Computed values

Formula & Space group & System & Functional & Density of states N(E) averaged over approximately E$_{F}$ ± 0.4 eV [states/eV per atom] & Spin polarization near the Fermi level [%] & Maximum site-projected spin moment [Bohr magnetons] \\
\hline
Co3Al3Si & R-3m & Ga substituting for Si, 1 in 4 & DFT-LDA & 0.609 & 0.33 & 0.088 \\